Simulation summary

1. PdRu3Y4 in P4/mmm, tetragonal: DFT-PBEsol N(E) within ~0.2 eV of E_F 0.504 states/eV per atom, G_VRH 47.64 GPa, Hill-averaged Young's modulus 126.2 GPa, elastic stiffness coefficient c11 181.8 GPa, elastic stiffness coefficient c12 99.36 GPa, elastic stiffness coefficient c13 79.52 GPa
2. Ca2SrTe3 in P-3m1, trigonal: HSE12 computed E_gap 2.62 eV
3. Ir2HfB2 in I4/mmm, tetragonal: DFT-PBEsol formation energy from the elements -0.69 eV per atom
4. AlGa2CuSc3Ge2 in Amm2, orthorhombic: DFT-PBEsol θ_D from the mean sound velocity 406.4 K
5. ScMgTlCl6 in P312, trigonal: PET-OMat-S (machine-learned potential) V/N 29.8 A^3/atom
6. ZrSiC2 in P6_3mc, hexagonal, -1.5% biaxial strain in the (0001) plane: M11 computed E_gap 5.80 eV
7. Rb3CsH4Po4 in Imm2, orthorhombic: r2SCAN+SOC computed E_gap 0.00 eV
8. NbHf2C3 in P-3m1, trigonal, -0.8% uniaxial strain along [0001]: DFT (r2SCAN) average transverse strain 0.161 %
9. Al3Cu2 in P-3m1, trigonal: PET-OMat-S (machine-learned potential) highest phonon frequency at q = 0 for the cell used in the calculation 343.9 1/cm
10. Zr2HfSe3S3 in P1, triclinic: HSE06+D3 energy of mixing ΔE_mix (reference states: HfZr2Se6 and HfZr2S6, both in space group P-31m) 1.620 meV per atom
11. PdNiTe4 in P2/m: r2SCAN+D3(BJ) N(E) within ~0.4 eV of E_F 0.496 states/eV per atom, highest phonon frequency at q = 0 for the cell used in the calculation 220.8 1/cm
12. Cu3Ir in P6_3/mmc, hexagonal: MACE-MPA-0 (machine-learned potential) V/N 12.6 A^3/atom
13. CdScCsBr6 in P312, trigonal: DFT (LDA) (remark: doubtful) CBM effective mass 1.01 m_e
14. Mg4RbP2Sb in P4/mmm, tetragonal: DFT-PBEsol (remark: doubtful: two programs disagree under PBEsol) Poisson's ratio ν_H in the Hill approximation 0.339
15. Sn5CaTe6 in C2/m, monoclinic: WC orientationally averaged effective hole mass (harmonic average) 0.108 m_e
16. TaAlBa2O6 in Fm-3m, cubic: rSCAN V/N 12.6 A^3/atom
17. Ca4Te3O in Pm-3m, cubic: WC (remark: doubtful: it includes the strain energy of another functional's geometry) energy of mixing ΔE_mix (reference states: CaO and CaTe, both in space group Fm-3m) 428.6 meV per atom
18. OsFrF6 in R-3m, rhombohedral: optB86b-vdW highest spin moment of any atom 2.174 μ_B
19. TaMnCoAl in F-43m, at 1.5 GPa: r2SCAN0 computed E_g (direct) 2.568 eV
20. Mo2ZrSiC4 in P3m1, trigonal, +1% biaxial strain in the (10-10) plane: PET-OMat-S (machine-learned potential) strain-induced change in total energy 2.058 meV per atom, average in-plane stress (tensile positive) 2.564 GPa
21. In2AuSrGe in I4mm, tetragonal: DFT-PBEsol incompressibility 61 GPa
22. TaZrHf2N4 in P3m1, trigonal: DFT-PBEsol wavenumber of the lowest-lying optical phonon at the Brillouin zone centre (negative if imaginary) 87.33 1/cm, phonon contribution to the basal-plane electrical resistivity at 300 K 73.80 μΩ cm, phonon resistivity ρ_ph parallel to c at T = 300 K 11.52 μΩ cm, electron-phonon coupling strength λ 0.443, mean free path l_e of conduction electrons at 300 K 6.012 nm
23. SnPbGe3Si3 in Pm: DFT-PBEsol formation energy from the elements 0.19 eV per atom
24. delta-SnAu, +1% uniaxial strain along [11-20]: hybrid DFT (HSE06) wavenumber of the lowest-lying optical phonon at the Brillouin zone centre (negative if imaginary) 49.05 1/cm